First-principles data

r2SCAN+rVV10 gives PuICl (#156) a magnetisation of 0.71 T and a spin polarisation at Fermi level of 100 %.

r2SCAN meta-GGA predicts that Hf₂ZrMn (#63) has a field gradient Vzz (Hf) of 4.34 ×10²¹ V/m², a field gradient's asymmetry (Hf) of 0.33, a quadrupole coupling size (Hf) of 353 MHz, a highest NQR line (Hf) of 74.9 MHz, a field gradient Vzz (Zr) of -3.35 ×10²¹ V/m² and a field gradient's asymmetry (Zr) of 0.79.

r2SCAN+rVV10 predicts that Np(PO₄)F₂ (#59) has a magnetisation of 0.17 T.

r2SCAN meta-GGA gives Nb₄GeC₂S (#187) a unscreened plasma energy of free electrons of 4.74 eV, a least unscreened plasma energy over polarisations of 4.63 eV, a lowest plasmon of 21.71 eV, a plasmonic quality −ε1/ε2 at 633 nm of 0.24, a sunlight absorbed by an opaque piece of 39 % and a daylight through a 10 nm film of 25 %.

r2SCAN meta-GGA gives PdSnF₆ (#163) a nearest neighbours (Sn–F) of 1.98 Å and a nearest neighbours (Pd–F) of 2.18 Å.

r2SCAN+rVV10 predicts that Y₄Te₃Se (#65) has a formation energy of -1.67 eV/atom.

HSE06 hybrid DFT predicts that Na₃Pu₃SnS₈ (#166) has a calculated band gap of 0.71 eV.

r2SCAN meta-GGA gives TiNi₉Ga₂ (#123) a states at the Fermi level per eV per atom of its element (Ti 3d) of 0.23, a states at the Fermi level per eV per atom of its element (Ni 3d) of 0.74, a states at the Fermi level per eV per atom of its element (Ga 4s) of 0.028 and a states at the Fermi level per eV per atom of its element (Ga 4p) of 0.096.

r2SCAN+U gives BiCoPdO₆ (#163) a field gradient's asymmetry (O) of 0.59, a quadrupole coupling size (O) of 8.43 MHz and a highest NQR line (O) of 2.39 MHz.

r2SCAN meta-GGA predicts that Co₃MnSe₄ (#215) has a nearest neighbours (Co–Se) of 2.43 Å and a nearest neighbours (Mn–Se) of 2.46 Å.

r2SCAN+U predicts that Sr₂Cu₂FeAlO₇ (#46) has a volume of 12.4 Å³/atom.

HSE06 hybrid DFT gives BaMn₂Fe₄O₁₁ (#9) a sizes of the largest moments within atomic spheres (Fe) of 4.00 μB, a sizes of the largest moments within atomic spheres (Mn) of 2.61 μB and a sizes of the largest moments within atomic spheres (O) of 0.12 μB.

r2SCAN meta-GGA gives GdCo₉Si₂ (#141) a nearest neighbours (Co–Co) of 2.33 Å, a nearest neighbours (Co–Si) of 2.35 Å and a nearest neighbours (Gd–Co) of 3.05 Å.

r2SCAN meta-GGA gives CuAuO2 (C2/m) an elastic constant (C44) of 47.1 GPa, an elastic constant (C55) of 11.4 GPa, an elastic constant (C66) of 14.4 GPa, an elastic constant (C15) of -1.0 GPa, an elastic constant (C25) of 3.4 GPa and an elastic constant (C35) of 4.9 GPa.

r2SCAN meta-GGA gives HfPd₅Si (#123) a colour CIELAB (L*) of 81, a colour CIELAB (a*) of -1, a colour CIELAB (b*) of -3 and a colour CIELAB (C*) of 3.

r2SCAN meta-GGA predicts that Cr₅Ir (#123) has an interband ε2 (3 eV) of 25 and an interband ε2 (5 eV) of 13.